{"formula": "monoclinic potassium lithium copper fluoride (KLiCuF6)", "sg": "No. 12", "xc": "r²SCAN", "nearest-neighbour bond length d(Cu–F) [Å]": 1.77, "nearest-neighbour bond length d(Li–F) [Å]": 1.80, "nearest-neighbour bond length d(K–F) [Å]": 2.63}
{"formula": "orthorhombic barium manganese neptunium sulfide (Ba2MnNpS5)", "sg": "No. 36", "xc": "r²SCAN+rVV10", "nearest-neighbour bond length d(Mn–S) [Å]": 2.32, "nearest-neighbour bond length d(Np–S) [Å]": 2.62, "nearest-neighbour bond length d(Ba–S) [Å]": 3.06}
{"formula": "tetragonal silver telluride (Ag3Te2)", "sg": "No. 99", "xc": "r²SCAN+rVV10", "nearest-neighbour bond length d(Ag–Te) [Å]": 2.80}
{"formula": "triclinic Ni5Rh2Pd2 intermetallic", "sg": "No. 2", "xc": "r²SCAN", "nearest-neighbour spacing d(Ni–Ni) [Å]": 2.52, "nearest-neighbour bond length d(Ni–Rh) [Å]": 2.52, "nearest-neighbour bond length d(Ni–Pd) [Å]": 2.55}